DFT results

## Ag₃In₄Sn [P3m1, no. 156], antimony atom occupying a tin lattice site (Sb(Sn)), 1 in 4
HSE06 hybrid DFT results
remark: doubtful: it includes the strain energy of another functional's geometry
substitution energy: 0.2 eV

## CaMn2SnO6 [R3], Ga substituting for Sn, 1 in 4
HSE06 hybrid DFT results
remark: doubtful: it includes the strain energy of another functional's geometry
substitution energy: 0.8 eV